Calculated properties

Within r2SCAN+U+rVV10, Cu3(SeO3)2F2 [C2/m] is found to have a ρ of 4.72 g/cc and an energy relative to competing phases of 68 meV/atom. BeGeN2 [Pna2_1] was studied in r2SCAN meta-GGA, where its ρ equals 4.96 g/cc, its energy relative to competing phases equals -161 meV/atom and its atomization energy per atom equals 5.08 eV per atom. Experiment gives BP (F-43m) a density of 2.97 g/cm³ (sphalerite, theoretical (X-ray) density). Within r2SCAN+U+rVV10, zinc-blende BP [F-43m] is found to have a ρ of 2.98 g/cc and an energy relative to competing phases of -305 meV/atom. Within r2SCAN meta-GGA, BaNb7O9 [P4/mmm] is found to have a ρ of 7.04 g/cc, an energy relative to competing phases of -3 meV/atom, an atomization energy per atom of 6.79 eV per atom and a DOS at EF of 0.21 per eV per atom. Within r2SCAN meta-GGA, Sr2SiO3Cl2 [I4/m] is found to have a ρ of 3.58 g/cc, an energy relative to competing phases of -15 meV/atom and an atomization energy per atom of 5.55 eV per atom. In the lab, PdSe2 (distorted pyrite-type orthorhombic, Pbca) shows a density of 6.77 g/cm³. Within r2SCAN meta-GGA, PdSe2 [C2/c] is found to have a ρ of 6.96 g/cc, an energy relative to competing phases of -36 meV/atom and an atomization energy per atom of 3.37 eV per atom. NaTlS3 [Cm] was studied in r2SCAN+rVV10, where its ρ equals 4.27 g/cc, its energy relative to competing phases equals 52 meV/atom and its atomization energy per atom equals 3.04 eV per atom. LaFeCo [Imma] was studied in r2SCAN meta-GGA, where its ρ equals 8.11 g/cc, its energy relative to competing phases equals 289 meV/atom, its atomization energy per atom equals 4.30 eV per atom and its DOS at EF equals 0.78 per eV per atom.